Simulation summary

orthorhombic CrMnTi₄ (space group No. 65), 1 + 1 superlattice by AM05 -> electronic DOS in a window of about ±0.4 eV centered on the Fermi energy 1.531 states/eV per atom
orthorhombic HfS₄W (space group No. 35) by LDA -> electronic DOS in a window of about ±0.4 eV centered on the Fermi energy 0.546 states/eV per atom